{"compound": "Mo on the Si site at the (101) twin boundary in MnP-type NiSi", "system": "areal solute density 0.99 atoms/nm²", "method": "PBEsol", "remark": "not checked against measurements; a lower structure may exist", "most-stable-site segregation energy, bulk NiSi same-site reference, negative when bound [eV]": -1.19}